With PBE+U, we obtain for orthorhombic KNaFe2F7 in Imm2 an energy of formation of -2.84 eV/atom. With PBEsol, we obtain for orthorhombic ordered Ta0.25Nb0.75N in Pmm2 an energy of formation of -1.38 eV/atom. Calculations on orthorhombic SrIn2S4 (strontium thioindate) in Cccm with PBE yield a calculated band gap of 2.15 eV. With mBJ, we obtain for rhombohedral CsBiF4 in R-3m a hole mass (harmonic mean over directions) of 2.250 m_e. Calculations on tetragonal Mg2Mn2N in P4/mmm with LDA (remark: not the ground state) yield a density of states within about 0.2 eV of the Fermi level of 0.793 states/eV per atom, a spin polarisation near the Fermi level of -29.53 % and a largest spin moment on one atom of 3.978 μB. With SCAN, we obtain for monoclinic Ga3AlN2P2 in Cm (remark: doubtful: it includes the strain energy of another functional's geometry) an energy of formation of -0.37 eV/atom. With PBE, we obtain for Co2NiIn in I4/mmm (+1.2% biaxial strain in the (001) plane) a volume of 13.3 Å³/atom. Calculations on tetragonal PtNiGe in I-4m2 ((001) plane strained biaxially by -2.25%) with SevenNet-l3i5 (machine-learned potential) yield an energy relative to the unstrained cell of 2.795 meV/atom and a mean in-plane stress, positive in tension of -1.564 GPa. With PET-OMat-S (machine-learned potential), we obtain for orthorhombic ScIn2GaN4 in Cmmm (+2.25% uniaxial deformation along [001], cell otherwise fixed) an energy relative to the unstrained cell of 4.540 meV/atom and a uniaxial stress, positive in tension of 5.159 GPa. With r2SCAN, we obtain for TaSbO5 in Pmma a mean electron mass of 0.50 m_e. Calculations on orthorhombic CoCuGe2 in Pnnm (at the lattice parameters of IrCuGe2) with PBEsol yield a density of states within about 0.2 eV of the Fermi level of 0.603 states/eV per atom. With PBE, we obtain for Zr2Ti2Si3Ge in Pm (+2.4% biaxial strain in the (100) plane, other dimensions held) a mean distance to the nearest neighbour of 2.602 Å, a shortest distance from Si to its first shell of neighbours of 2.474 Å and a longest distance from Si to its first shell of neighbours of 3.023 Å.